DFT results

| Formula | Case | Method | Remark | Result |
|---|---|---|---|---|
| threefold-coordinated Ga atom with one dangling bond and three As neighbours, near the interface between Al₂O₃ and In₀.₅Ga₀.₅As(110) | 1.2 Å into the In0.5Ga0.5As from interface 1, the upper (110) face of In0.5Ga0.5As against Al2O3, total charge +1, reaction: Ga-H + H in a bond of the channel → bare Ga + H2 | r²SCAN + harmonic transition-state theory | one path at one site in one model; the bonds that change differ from those named; the reactants have a lower arrangement; only H's modes are counted; no tunnelling; not checked against measurements | KIE (k_H/k_D) of the forward reaction at 125 °C 2.2; KIE (k_H/k_D) of the forward reaction at 400 °C 1.8 |
| regular C–O bond in the interfacial region of SiO₂ on 4H-SiC(11̄00) | 0.4 Å into the amorphous SiO2 from interface 1, total charge 0, reaction: C-O + H2O → C-OH + H-O | r²SCAN + harmonic transition-state theory | one path at one site in one model; may include a change elsewhere in the stack; the reactants have a lower arrangement; only H's modes are counted, with one too many at the saddle; no tunnelling; not checked against measurements | KIE (k_H/k_D) of the forward reaction at 125 °C 1.4; KIE (k_H/k_D) of the forward reaction at 400 °C 1.2 |
| (001) silicon with a SiO₂ overlayer | Si dangling bond (backed by three Si, a centre of the Pb family) near the interface, 0.9 Å into the Si from interface 1, total charge 0, reaction: Si-H + HF → Si-F + H2 | r²SCAN + harmonic transition-state theory | one path at one site in one model; only H's modes are counted; no tunnelling; not checked against measurements | KIE (k_H/k_D) of the forward reaction at 125 °C 3.4; KIE (k_H/k_D) of the forward reaction at 400 °C 2.3; KIE (k_H/k_D) of the reverse reaction at 125 °C 1.9; KIE (k_H/k_D) of the reverse reaction at 400 °C 2.0 |
| regular bond between Si and O near the interface of monoclinic HfO₂(001) on non-crystalline SiO₂ | 0.6 Å into the amorphous SiO2 from interface 2, total charge 0, reaction: Si-O + H2 → Si-H + H-O | r²SCAN + harmonic transition-state theory | one path at one site in one model; the bonds that change differ from those named; only H's modes are counted; no tunnelling; not checked against measurements | KIE (k_H/k_D) of the forward reaction at 125 °C 0.9; KIE (k_H/k_D) of the forward reaction at 400 °C 1.3; KIE (k_H/k_D) of the reverse reaction at 125 °C 2.7; KIE (k_H/k_D) of the reverse reaction at 400 °C 1.9 |
| SiO₂ on fully strained Si₀.₇₅Ge₀.₂₅(110) (a_∥ = a_Si) | Si dangling bond (backed by three Si, a centre of the Pb family) near the interface, 0.7 Å into the Si0.75Ge0.25 from interface 2, total charge 0, reaction: Si-H + H′2 → Si-H′ + HH′ | r²SCAN + harmonic transition-state theory | one path at one site in one model; only H's modes are counted; no tunnelling; the same calculation in HSE06 missed its lab check | KIE (k_H/k_D) of the forward reaction at 125 °C 2.7; KIE (k_H/k_D) of the forward reaction at 400 °C 2.3; KIE (k_H/k_D) of the reverse reaction at 125 °C 2.7; KIE (k_H/k_D) of the reverse reaction at 400 °C 2.3 |